Compound & Symmetry & Case & Method & Remark & Result \\
\hline
Ag3CuIn3 (10-11) & P6_3/mmc & 7.6 Å film & rev-vdW-DF2 & - & N(E) within ~0.2 eV of E_F 0.432 states/eV per atom \\
Ba2IrO6 & Fm-3m & (110) surface, 11.4 Å film & r2SCAN & - & N(E) within ~0.2 eV of E_F 0.750 states/eV per atom \\
Nb2Co7 & - & film with its surfaces parallel to the (001) planes, about 12 Å thick, with Cu for the outermost Co & WC & - & N(E) within ~0.2 eV of E_F 1.161 states/eV per atom; degree of spin polarisation around E_F -39.45 %; largest single-site spin moment (m_max) 0.916 μB \\
CaPtSi & P213 & (001) surface, 6.3 Å film & r2SCAN+SOC & - & N(E) within ~0.2 eV of E_F 0.537 states/eV per atom \\
Co3Ni2 & R-3m & (10-11) surface, 6.3 Å film & PBEsol & - & N(E) within ~0.2 eV of E_F 1.323 states/eV per atom; degree of spin polarisation around E_F -76.50 %; largest single-site spin moment (m_max) 1.873 μB \\
YGa3Al2 (11-20) & P-3m1 & 9.0 Å film & r2SCAN+SOC & doubtful & N(E) within ~0.2 eV of E_F 0.594 states/eV per atom \\
Zr2PdZn2 (100) & P4/mbm & 10.0 Å film & r2SCAN & - & N(E) within ~0.2 eV of E_F 0.754 states/eV per atom \\
PdPtGe (10-10) & P6_3mc & 10.6 Å film & r2SCAN+SOC & - & N(E) within ~0.2 eV of E_F 0.465 states/eV per atom \\
NiAg2Cu4 & I4mm & - & r2SCAN & - & N(E) within ~0.2 eV of E_F 0.348 states/eV per atom \\
Zr2Mo2C3 (11-20) & R3m & 6.3 Å film & HSE06 & - & N(E) within ~0.2 eV of E_F 0.451 states/eV per atom \\
TiIr3 (0001) & P6_3/mmc & 8.8 Å film & SG4 & - & N(E) within ~0.2 eV of E_F 1.254 states/eV per atom \\
ZrPtGe & P63mc & - & optPBE-vdW & - & N(E) within ~0.2 eV of E_F 0.262 states/eV per atom \\
Mg3Ge2 & P43212 & (100) surface, 8.0 Å film & TM & - & N(E) within ~0.2 eV of E_F 0.209 states/eV per atom \\
CaRuCuSi2 & - & film with its surfaces parallel to the (100) planes, about 8 Å thick, with Mg for the outermost Ca & r2SCAN & - & N(E) within ~0.2 eV of E_F 0.602 states/eV per atom \\
NbPd (101) & P4/mmm & 9.2 Å film & r2SCAN & doubtful & N(E) within ~0.2 eV of E_F 0.961 states/eV per atom \\
Pt5In & C2/m & (010) surface, 8.5 Å film & HSE06 & - & N(E) within ~0.2 eV of E_F 0.684 states/eV per atom \\
Y2IrNi (100) & P2_1/m & 10.4 Å film & HSE12+SOC & - & N(E) within ~0.2 eV of E_F 0.385 states/eV per atom \\
YIrSi (010) & Pnma & 8.4 Å film & HSE06 & - & N(E) within ~0.2 eV of E_F 0.404 states/eV per atom \\
Nb5Mo4Co (110) & P4/mmm & 6.8 Å film & r2SCAN & - & N(E) within ~0.2 eV of E_F 0.985 states/eV per atom; degree of spin polarisation around E_F -4.26 %; largest single-site spin moment (m_max) 1.740 μB \\
Au3SnBi3 (10-11) & R-3 & 13.6 Å film & PBEsol+D3(BJ) & - & N(E) within ~0.2 eV of E_F 0.403 states/eV per atom \\
Ta2MoFe (110) & Fm-3m & 4.4 Å film & PBEsol & - & N(E) within ~0.2 eV of E_F 1.082 states/eV per atom \\
CaLaInGa & F-43m & - & r2SCAN & - & N(E) within ~0.2 eV of E_F 0.635 states/eV per atom; average band velocity magnitude at E_F 5.627 10⁵ m/s \\
TaPd6Cu5 (010) & Cmmm & 5.9 Å film & r2SCAN+SOC & - & N(E) within ~0.2 eV of E_F 0.321 states/eV per atom \\
Au4Cu4Ge (001) & I4/mmm & 5.7 Å film & r2SCAN+SOC & doubtful & N(E) within ~0.2 eV of E_F 0.218 states/eV per atom \\
Y3Sc2 & C2/c & (001) surface, 4.1 Å film & HISS & - & N(E) within ~0.2 eV of E_F 1.115 states/eV per atom \\
Hf2Co2Au (100) & P4/mbm & 3.5 Å film & HSE03 & - & N(E) within ~0.2 eV of E_F 0.421 states/eV per atom; largest single-site spin moment (m_max) 1.622 μB \\
WPd3Cu2 (110) & P4/mmm & 3.9 Å film & r2SCAN+SOC & - & N(E) within ~0.2 eV of E_F 0.654 states/eV per atom \\
AuCuNi3Sn2 (010) & Cm & 5.9 Å film & PBEsol & - & N(E) within ~0.2 eV of E_F 0.735 states/eV per atom \\
MgPtIn (100) & I4mm & 5.2 Å film & PBEsol & - & N(E) within ~0.2 eV of E_F 0.420 states/eV per atom \\
Sr3NiAg & C2/m & - & PBEsol & - & N(E) within ~0.2 eV of E_F 0.855 states/eV per atom; G_VRH 10.59 GPa; E_Hill 26.16 GPa; ν_VRH 0.236; polycrystalline longitudinal sound velocity 2.673 km/s; polycrystalline transverse sound velocity 1.572 km/s \\
LaRhSn3 & I4mm & (100) surface, 9.5 Å film & HSE06 & - & N(E) within ~0.2 eV of E_F 0.384 states/eV per atom \\
Ru3Co & P6_3/mmc & - & r2SCAN & - & N(E) within ~0.2 eV of E_F 0.899 states/eV per atom \\